First-principles data

transition-state theory on optB88-vdW//r²SCAN+rVV10 run on bare W(110), reaction [C4H3N]H* + HfCp(NMe2)3 → [C4H3N]Hf(C5H5)(NMe2)2* + HNMe2 (HfCp(NMe2)3 = (cyclopentadienyl)tris(dimethylamido)hafnium) at a full inhibitor layer of pyrrole (bound by pyrrole → C4H4N* + ½ H2; 4.7 per nm²), 1.48 nm² cell, gas at 10 Pa (remark: not checked against measurements; an unconfirmed saddle; with estimated vibrations) finished: log10 of the net rate per site in s⁻¹, ignoring competing reactions (150 °C) = -8.4, log10 of the net rate per site in s⁻¹, ignoring competing reactions (250 °C) = -8.1, log10 of the net rate per site in s⁻¹, ignoring competing reactions (350 °C) = -7.9
transition-state theory on optB88-vdW//r²SCAN+rVV10 run on a-Si3N4 with an areal density of 4.3 per nm² for NH2 and 4.3 per nm² for NH, reaction [C3H4F3S]* + MoO2Cl2 → Cl* + [C3H4F3S]MoO2Cl at a full inhibitor layer of CF3C2H4SH (bound by CF3C2H4SH + NH2* → C3H4SF3* + NH3; 3.4 per nm²), 1.16 nm² cell, gas at 10 Pa (remark: not checked against measurements; from a constrained structure, not a true saddle; its edge-sharing tetrahedra may be unusually reactive; one patch of a glass that a learned potential made; the slab has a lower form; the true top may be higher; with estimated vibrations) finished: log10 of the net rate per site in s⁻¹, ignoring competing reactions (250 °C) = 1.2, log10 of the net rate per site in s⁻¹, ignoring competing reactions (400 °C) = 1.0, log10 of the net rate per site in s⁻¹, ignoring competing reactions (550 °C) = 0.8
transition-state theory on HSE06-D3(BJ)//r²SCAN+rVV10 run on amorphous SiO2 with 4.1 OH per nm², reaction [C2H3O2]* + Zr(NMe2)4 → NMe2* + [C2H3O2]Zr(NMe2)3 (Zr(NMe2)4 = tetrakis(dimethylamido)zirconium) at a full inhibitor layer of acetic acid (bound by AcOH + OH* → C2H3O2* + H2O; 3.4 per nm²), 1.45 nm² cell, gas at 10 Pa (remark: not checked against measurements; from a constrained structure, not a true saddle; one patch of a glass that a learned potential made; the slab has a lower form; with estimated vibrations) finished: log10 of the net rate per site in s⁻¹, ignoring competing reactions (150 °C) = 0.4, log10 of the net rate per site in s⁻¹, ignoring competing reactions (250 °C) = -0.7, log10 of the net rate per site in s⁻¹, ignoring competing reactions (350 °C) = -1.4
transition-state theory on rev-vdW-DF2//r²SCAN+rVV10 run on clean ruthenium (0001) surface, reaction Hf(MeCp)2Me(OMe) → C14H19HfO* + H* (by C-H scission; Hf(MeCp)2Me(OMe) = methoxo(methyl)bis(methylcyclopentadienyl)hafnium) at a full inhibitor layer of (dimethylamino)trimethylsilane (bound by SiMe3(NMe2) → SiC5H14N* + ½ H2; 1.9 per nm²), 1.57 nm² cell, gas at 10 Pa (remark: not checked against measurements; an unconfirmed saddle; assumes that the H is carried off; the inhibitors move aside, over an unknown barrier; with estimated vibrations) finished: log10 of the net rate per site in s⁻¹, ignoring competing reactions (150 °C) = -7.3, log10 of the net rate per site in s⁻¹, ignoring competing reactions (250 °C) = -6.7, log10 of the net rate per site in s⁻¹, ignoring competing reactions (350 °C) = -6.4
transition-state theory on HSE06-D3(BJ)//r²SCAN+rVV10 run on a-Al2O3 slab with 7.2 surface OH per nm², reaction O-H* + Si2H6 → O-SiH2(SiH3)* + H2, 1.11 nm² cell, gas at 10 Pa (remark: r2SCAN+rVV10 missed its lab check on sticking probabilities; includes a surface proton's move; one patch of a glass that a learned potential made; the slab has a lower form; with estimated vibrations) finished: log10 of the net rate per site in s⁻¹, ignoring competing reactions (150 °C) = -4.8, log10 of the net rate per site in s⁻¹, ignoring competing reactions (250 °C) = -4.0, log10 of the net rate per site in s⁻¹, ignoring competing reactions (350 °C) = -3.5, log10 of the net rate per site in s⁻¹, ignoring competing reactions (450 °C) = -3.1
transition-state theory on rev-vdW-DF2//r²SCAN+rVV10 run on a-HfO2 slab with 6.7 surface OH per nm², reaction Hf(NMe2)4 → HfC8H24N4(H)* (in which the surface's O-H bond parts, with what it took from the surface in brackets; Hf(NMe2)4 = tetrakis(dimethylamido)hafnium) at a full inhibitor layer of (dimethylamino)trimethylsilane (bound by SiMe3(NMe2) + H* → SiC3H9* + C2H7N; 2.5 per nm²), less one molecule per cell,, 1.19 nm² cell, gas at 10 Pa (remark: not checked against measurements; from a constrained structure, not a true saddle; one patch of a glass that a learned potential made; the product can fall back, so it assumes a further step that takes 1 s; with estimated vibrations) finished: log10 of the net rate per site in s⁻¹, ignoring competing reactions (150 °C) = -9.1, log10 of the net rate per site in s⁻¹, ignoring competing reactions (250 °C) = -11.4, log10 of the net rate per site in s⁻¹, ignoring competing reactions (350 °C) = -12.9
transition-state theory on rev-vdW-DF2//r²SCAN+rVV10 run on clean copper (111) surface, reaction Ru(EtCp)2 → C14H17Ru* + H* (by C-H scission; Ru(EtCp)2 = bis(ethylcyclopentadienyl)ruthenium) at a full inhibitor layer of trichloro(propyl)silane (bound by Si(nPr)Cl3 → SiC3H7Cl2* + Cl*; 2.0 per nm²), less one molecule per cell,, 1.48 nm² cell, gas at 10 Pa (remark: not checked against measurements; an unconfirmed saddle; assumes that the H is carried off; the inhibitors move aside, over an unknown barrier; with estimated vibrations) finished: log10 of the net rate per site in s⁻¹, ignoring competing reactions (150 °C) = -2.3, log10 of the net rate per site in s⁻¹, ignoring competing reactions (250 °C) = -2.0, log10 of the net rate per site in s⁻¹, ignoring competing reactions (350 °C) = -1.7